Calculated properties

Compound & Space group & Theory & Calculated band gap [eV] \\
\hline
Ga$_{14}$Se$_{19}$ & No. 5 & r2SCAN+rVV10 & 1.19 \\